Calculated properties

* amorphous SiO2 surface model (OH coverage = 4.1 nm⁻²), band of the antisymmetric Si-O stretch of OH bonded to Si (mixed with the Si-O stretch of O bonded to Hf and Si; 2 modes per cell) at the reacting site before the step O-H* + (O)2Hf(NEtMe)2* → (O)3Hf(NEtMe)* + HNEtMe (earlier: Hf(NEtMe)4 binds at O-H and loses NEtMe as HNEtMe, then the grafted group loses NEtMe as HNEtMe to another O-H), cell area 1.5 nm²: rev-vdW-DF2 (remark: one small patch, and a learned potential made the glass) mean bond distance of the stretching bonds 1.620 angstrom